DFT results

PBEsol ΔSCF on r2SCAN+rVV10 geometries gives a surface Ru atom (bonded to H and 9 Ru; 1.2 Å below the adsorbate-free surface's top heavy atom) beside intact adsorbed SiH2(NHtBu)2 on Ru(0001) slab with an ordered (2×2) overlayer of O adatoms in threefold hcp positions (¼ monolayer) (adsorption density 0.57 nm⁻²) (remark: its lab check passed, but had no case like this; at best metastable, as a reacted form is lower) a Ru 3d5/2 binding energy (referenced to the Fermi level, calibrated to one measured line) of 279.63 eV and a ΔBE(Ru 3d5/2) vs. the substrate peak of -0.36 eV.